Simulation summary

RPBE//rev-vdW-DF2 gives the loss of one H atom from adsorbed CH3C(C)C(CH3)O to the Ru(0001) surface, leaving CH3C(C)C(CH2)O* and H* (remark: not checked against measurements) a ΔrE for separately adsorbed species of 0.14 eV.
ωB97M-V//r2SCAN+rVV10 predicts that the reaction O-H* + Mo(NtBu)2(NMe2)2 → O-Mo(NtBu)2(NMe2)* + HNMe2 (Mo(NtBu)2(NMe2)2 = bis(tert-butylimido)bis(dimethylamido)molybdenum) at a full inhibitor layer of acetic acid (bound by AcOH + OH* → C2H3O2* + H2O; 3.4 per nm²), less one molecule per cell, on amorphous SiO2 surface with an OH density of 4.1 nm⁻² (1.45 nm² periodic slab model) (remark: not checked against measurements; one patch of a glass that a learned potential made; the slab has a lower form) has a ΔE_rxn (separated reactants → adsorbed products) of -1.60 eV.
optB88-vdW//rev-vdW-DF2 predicts that the reaction CH2CCH* + O* → CH2CC* + OH* on the Cu(111) surface (remark: not checked against measurements) has a ΔrE for separately adsorbed species of -0.19 eV.
r2SCAN+rVV10//rev-vdW-DF2 predicts that the reaction MoCp2Cl2* + B* → MoCp2Cl* + BCl* on Mo(110) (remark: this method puts whole depositions too far uphill) has a ΔrE for separately adsorbed species of -2.59 eV.
RPBE//rev-vdW-DF2 predicts that the reaction Si3H8* → SiH3SiH2* + SiH3* on Si-terminated C54-TiSi2(111) precovered with 8.8 Si per nm² (periodic surface cell of 1.36 square nanometres) (remark: not checked against measurements) has a ΔrE for separately adsorbed species of -0.87 eV.
rev-vdW-DF2 gives the reaction Ir(CH2CHCHCH2)(Cp)* + O* → Ir(Cp)* + CH2CHCH(CH2)O* on Ir(111) (remark: this method puts whole depositions too far uphill) a ΔrE for separately adsorbed species of -2.73 eV.
optB88-vdW//r2SCAN+rVV10 predicts that the reaction O-H* + MoCp2H2 → O-MoH2(C5H5)* + CpH (MoCp2H2 = bis(cyclopentadienyl)dihydridomolybdenum) on β-Si3N4(0001) with 6.0 OH and 6.0 NH per nm² (1.50 nm² cell) (remark: not checked against measurements; the slab has a lower form) has a ΔE_rxn (separated reactants → adsorbed products) of -0.22 eV, an overall reaction energy, separated reactants to separated products of 0.85 eV and an energy required to desorb the gaseous product of 1.07 eV.
optB88-vdW//r2SCAN+rVV10 predicts that the reaction O-[C6H11]* + MoCl5 → O-MoCl4* + [C6H11]Cl at a full inhibitor layer of 3-hexyne (bound by hexyne + H* → C6H11*; 2.5 per nm²) on amorphous HfO2 surface with an OH density of 6.7 nm⁻² (1.19 nm² periodic slab model) (remark: not checked against measurements; one patch of a glass that a learned potential made) has a ΔE_rxn (separated reactants → adsorbed products) of -1.36 eV.
rev-vdW-DF2 gives cyclo[CH(SiCl2)CHCHCHCH](ads) → C5H5(ads) + SiCl2(ads) over Si-terminated CoSi2 (111) (remark: not checked against measurements) a ΔrE for separately adsorbed species of 0.05 eV.
optB88-vdW//rev-vdW-DF2 gives the loss of one H atom from adsorbed CH3CH(CH2)CH3 to the Al/Co-terminated CoAl(110) surface, leaving CH3C(CH2)CH3* and H* (remark: not checked against measurements) a ΔrE for separately adsorbed species of -0.54 eV.
RPBE//r2SCAN+rVV10 predicts that the reaction O-H* + ZrCl4 → O-ZrCl3* + HCl (first ligand exchange) on hydroxylated wurtzite ZnO(0001), with 5.6 bridging OH per nm² (1.08 nm² cell) (remark: not checked against measurements; the polar slab has an unscreened field) has a reaction energy ΔE, separated reactants → separated products of -0.93 eV and a best-site reaction energy including product desorption, from separated reactants to separated products (best of the sites found) of -1.25 eV.
optB88-vdW//rev-vdW-DF2 gives the reaction TiI* + H* → Ti* + HI* on Si-terminated TiSi(210) (axes b < c < a) (remark: this method puts whole depositions too far uphill) a ΔrE for separately adsorbed species of 2.19 eV.
r2SCAN+rVV10//rev-vdW-DF2 predicts that the reaction of adsorbed MoH2 with adsorbed H to form adsorbed MoH and adsorbed H2 on the Si-terminated (112) surface of MoSi2 in the tetragonal structure (remark: this method puts whole depositions too far uphill) has a ΔrE for separately adsorbed species of 1.11 eV.
optB88-vdW//rev-vdW-DF2 gives the reaction WO2Cl2* → WOCl2* + O* on Si-terminated tetragonal WSi2(112) (remark: this method puts whole depositions too far uphill; the surface itself rearranges) a ΔrE for separately adsorbed species of 0.29 eV.
HSE06-D3(BJ)//r2SCAN+rVV10 gives the reaction BCl3(g) → BCl2* + Cl* (dissociative adsorption) at neighbouring atoms of two dimers in one row (bare Ge and bare Ge) on otherwise H-terminated Si(001)-(2×1) (2.36 nm² simulation cell) (remark: not checked against measurements) an energy change on going from the separated reactants to the product of -1.99 eV.
HSE06-D3(BJ)//r2SCAN+rVV10 gives the reaction OH* + CF3C2H4SH → C3H4F3S* + H2O on amorphous Al2O3 surface with an OH density of 7.2 nm⁻² (1.11 nm² periodic slab model) (remark: not checked against measurements; one patch of a glass that a learned potential made; the slab has a lower form) a ΔE_rxn (separated reactants → adsorbed products) of -0.98 eV, an overall reaction energy, separated reactants to separated products of -0.12 eV and an energy required to desorb the gaseous product of 0.85 eV.
r2SCAN+rVV10 gives the reaction Si-CH3 + H2O → Si-OH + CH4 of one molecule with one Si-CH3 bond in carbon-doped oxide (SiCOH) with one CH3 for every three Si (amorphous Si30C10O55H30 model) (lowest value found among bonds of this type) (remark: this method missed its lab check on reaction energies; the glass is a bond-switching model) a ΔEr (free gas + empty glass → reacted glass + free gaseous byproduct, < 0 if favorable) of -1.43 eV.
r2SCAN+rVV10 predicts that the etch step (*Si)SiF3 + F(g) → *Si• + SiF4(g) (F• breaking the last Si-Si back bond; once the site has reacted with 2 F2; Ge in place of one of the site's Si neighbours) on Si(100)-(2×1) surface with every surface dimer terminated by one F per atom (in-plane supercell area: 1.18 nm2) (remark: not checked against measurements) has an overall reaction energy, separated reactants to separated products of -4.18 eV.
r2SCAN+rVV10//rev-vdW-DF2 gives the reaction Ti(CH3CH(CH3)O)2N* + H* → Ti(CH3CH(CH3)O)N* + CH3CH(CH3)OH* on N/Ti-terminated TiN(100) (remark: this method puts whole depositions too far uphill) a ΔrE for separately adsorbed species of 1.90 eV.
r2SCAN+rVV10 gives the reaction Hf-O + H2O → Hf-OH + H-O of one molecule with one Hf-O bond in a-HfAl2O5 (one site picked for a low TS, d(Hf–O) = 2.07 Å, CN(attacked Hf) = 7 O, CN(leaving O) = 2 Al + 1 Hf, angles to the bond at O = 103°, 104°) (remark: this method missed its lab check on reaction energies; a learned potential made the glass; other bonds change too; the search is unsure in glasses with a metal; the attacked bond doesn't fully break; includes a lasting rearrangement of the glass) a reaction energy relative to the gas-phase molecule and the pristine glass (negative = exothermic) of -0.82 eV.
rev-vdW-DF2 on r2SCAN+rVV10 geometries gives the reaction Si-O + H2O → Si-OH + H-O of one molecule with one Si-O bond in phosphosilicate glass with one P to eight Si (modelled as Si32P4O74) (mean over 3 typical bonds) (remark: the same calculation in r2SCAN+rVV10 missed its lab check on reaction energies; the glass is a bond-switching model; at some sites it includes a lasting rearrangement of the glass) a reaction energy relative to the gas-phase molecule and the pristine glass (negative = exothermic) of 0.36 eV.
r2SCAN+rVV10 predicts that the reaction [C5H4N]* + HfI4 → I* + [C5H4N]HfI3* at a full inhibitor layer of pyridine (bound by pyridine → C5H4N* + ½ H2; 4.7 per nm²) on clean (110) surface of tungsten (1.48 nm² periodic slab model) (remark: not checked against measurements) has a ΔE_rxn (separated reactants → adsorbed products) of 0.93 eV.
RPBE//rev-vdW-DF2 gives SiBrCl* → SiBr* + Cl* on the Si-terminated TaSi2(10-12) surface (remark: not checked against measurements) a ΔrE for separately adsorbed species of -0.56 eV.
rev-vdW-DF2 predicts that the reaction Co(PF3)2* → Co(PF3)* + PF3* on Co(0001) (remark: this method puts whole depositions too far uphill; a bond is so stretched that an adsorbate may be little more than its pieces; a ligand is bound by another atom than usual) has a ΔrE for separately adsorbed species of -0.12 eV.